{"formula": "AlPtNiLa", "sg": "#160", "xc": "r²SCAN", "ħω_p (intraband, unscreened) [eV]": 4.95, "minimum unscreened ħω_p over polarizations [eV]": 3.94, "lowest plasmon frequency [eV]": 13.04, "plasmonic quality factor −ε_1/ε_2 at 633 nm": 0.37, "solar-weighted absorptance of an optically thick sample [%]": 38, "visible light transmittance of a 10 nm film [%]": 28}
{"formula": "C9H20LiN3O2S", "sg": "#2", "xc": "r2SCAN+rVV10 shifted to the HSE06 gap", "long-wavelength refractive index": 1.59, "electronic part of the relative permittivity (ε_el)": 2.54, "refractive index at 589 nm": 1.61, "static electronic birefringence": 0.140, "birefringence at a wavelength of 589 nm": 0.153, "Abbe number V_d": 48}
{"formula": "Cu2CoSe4", "sg": "Imma", "xc": "r²SCAN", "cell volume per atom [Å³/atom]": 18.4}
{"formula": "HgRbCs2F5", "sg": "#71", "xc": "HSE06", "computed energy band gap [eV]": 4.25}
{"formula": "NaPb2IO6", "sg": "P21/c", "xc": "r2SCAN shifted to the HSE06 gap", "lowest photon energy with direct absorption coefficient α_dir ≥ 1 μm⁻¹ [eV]": 4.61, "computed absorption onset relative to the band gap [eV]": 0.25, "lowest photon energy with direct absorption coefficient α_dir ≥ 10 μm⁻¹ [eV]": 4.70, "direct-transition absorption coefficient α(589 nm) [per μm]": 0.00, "ideal solar conversion efficiency of a 0.5 micron thick PV cell without phonon-assisted absorption [%]": 0.0}
{"formula": "SnGa3Ir4La2", "sg": "#115", "xc": "r²SCAN", "formation energy per atom [eV per atom]": -0.78}
{"formula": "Pd6NiTa2", "sg": "#136", "xc": "r²SCAN", "shortest Ni–Pd distance [angstrom]": 2.68, "shortest Ta–Pd distance [angstrom]": 2.69}
{"formula": "Ba3Fe2TiO9", "sg": "P-3m1", "xc": "r2SCAN+U", "principal EFG component V_zz at the Ti site [×10²¹ V/m²]": 0.165, "EFG asymmetry (Ti)": 0.00, "abs(C_Q) for Ti [MHz]": 0.983, "highest Ti NQR frequency [MHz]": 0.211}
{"formula": "Zn4Pt4Sc3", "sg": "#71", "xc": "r²SCAN", "formation energy per atom [eV per atom]": -0.86}
{"formula": "K3LaTe2O9", "sg": "P63/mmc", "xc": "r²SCAN", "bulk modulus [GPa]": 90}
{"formula": "AlIn2Hf6", "sg": "#189", "xc": "r²SCAN", "real permittivity ε′ at 633 nm": -1.2, "imaginary part of the dielectric constant at a wavelength of 633 nm": 18}
{"formula": "Rh2Bi5O12", "sg": "#12", "xc": "r²SCAN", "net magnetization [μB per atom]": 0.00}